First-principles data

| crystal | symmetry | case | method | remark | result |
|---|---|---|---|---|---|
| BPd4Pt2Y2 | I4/mmm, no. 139 | neutral missing palladium atom (V_Pd), 36-atom cell, from the pure elements | r2SCAN+rVV10 | - | defect formation energy 1.53 eV |
| stannite CuInS4Zn2 | - | - | hybrid DFT (HSE06) | - | calculated band gap 2.09 eV |
| NbS2Se2Sn | P-3m1, no. 164 | antimony substituting for tin (Sb_Sn), 1 in 4 | SevenNet-0 (machine-learned potential) | doubtful: it includes the strain energy of another functional's geometry | substitution energy 0.73 eV |
| SSb3Y4 | Cmmm, no. 65 | neutral missing antimony atom (V_Sb) (site 1 of 2), 32-atom cell, from the pure elements | DFT-PBEsol | - | defect formation energy 3.16 eV |
| HgLaPd2Rh2 | Imm2, no. 44 | - | BEEF-vdW | - | volume 19.1 Å³/atom |
| Al6AuPd5(001) slab | P2/m, no. 10 | 19.5 Å film | hybrid DFT (HSE06) | doubtful: it includes the strain energy of another functional's geometry | surface energy 1.30 J/m2 |
| SnGeSeTe | Cc | (010) surface, 8.4 Å film | DFT (r2SCAN) | - | ionization energy 4.79 eV |
| Ba2LaNbO6 | C2/m, no. 12 | scandium substituting for barium (Sc_Ba), 1 in 6 | DFT-PBEsol | - | calculated widest gap near the Fermi level 3.285 eV; calculated gap between filled and empty levels 0.000 eV |
| Hf2ZrFe4Ge4 | C2/m | neutral Hf-on-Ge antisite (6-fold site), 33-atom cell, from the pure elements | r2SCAN+rVV10 | doubtful: it includes the strain energy of another functional's geometry | defect formation energy 2.21 eV |
| two-layer pseudowollastonite (calcium metasilicate) | C2/c, no. 15 | antimony substituting for silicon (Sb_Si) (site 1 of 2), 1 in 6 | evGW0@r2SCAN | - | calculated widest gap near the Fermi level 3.457 eV; calculated gap between filled and empty levels 3.457 eV |
| CuGa4AlO8 | F-43m | - | r2SCAN+D4 | - | density of states within about 0.4 eV of the Fermi level 0.484 states/eV per atom |
| Cs5F4H(110) slab | I4/m, no. 87 | 6.7 Å film | optPBE-vdW | doubtful: it includes the strain energy of another functional's geometry | surface energy 0.32 J/m2 |
| MnPd14Ga | P4/mmm | neutral N interstitial, 32-atom cell | hybrid DFT (HSE06) | - | density of states within about 0.4 eV of the Fermi level 0.543 states/eV per atom; spin polarisation near the Fermi level -34.59 %; net spin moment of the cell 13.92 μB; largest spin moment on one atom 4.448 μB |
| Ta4Rh5In | P4/mmm | - | DFT (r2SCAN) | - | density of states within about 0.2 eV of the Fermi level 0.693 states/eV per atom |
| GePtRh | F-43m, no. 216 | nickel substituting for rhodium (Ni_Rh), 1 in 8 | DFT-PBEsol | - | density of states within about 0.4 eV of the Fermi level 0.327 states/eV per atom |
| nickel orthosilicate spinel | - | hydrogen substituting for oxygen (H_O), 3.12% H | hybrid DFT (HSE06) | - | calculated widest gap near the Fermi level 2.654 eV; calculated gap between filled and empty levels 2.654 eV; net spin moment of the cell 31 μB; largest spin moment on one atom 1.745 μB |
| CoFeNi10 | C2/m, no. 12 | - | DFT (r2SCAN) | - | density 9.125 g/cm³; mean distance to the nearest neighbour 2.451 Å; lattice constant a 6.997 Å; lattice constant b 6.992 Å; lattice constant c 5.507 Å; β of the conventional cell 108.6 ° |
| BaRh2Zn2(100) slab | I4/mmm, no. 139 | 11.2 Å film | DFT (r2SCAN) | - | mean distance to the nearest neighbour 2.604 Å; distance between the film's outermost nuclei 9.195 Å; shortest distance between two atoms 2.410 Å |
| Re2SSeTe2 | P-1, no. 2 | - | HISS | - | mean electron mass 1.45 m_e |
| Cr3Si | Pm-3n | - | HSEsol | - | density of states within about 0.4 eV of the Fermi level 0.487 states/eV per atom |
| GeNi4Si3Ti4 | Pm, no. 6 | scandium substituting for titanium (Sc_Ti) (next to 1 Ge, 6 Ni and 4 Si), 25% Sc | LDA (VWN) | - | density of states within about 0.4 eV of the Fermi level 0.651 states/eV per atom |
| indium phosphate | I41/amd, no. 141 | - | DFT (r2SCAN) | - | lattice constant a 6.690 Å; lattice constant c 5.902 Å |
| AlAuHf | P-6m2, no. 187 | neutral missing gold atom (V_Au), 36-atom cell | SCAN+rVV10 | doubtful | density of states within about 0.4 eV of the Fermi level 0.508 states/eV per atom |
| In3NiPd | P-3m1, no. 164 | - | HSE12s | - | calculated band gap 0.00 eV |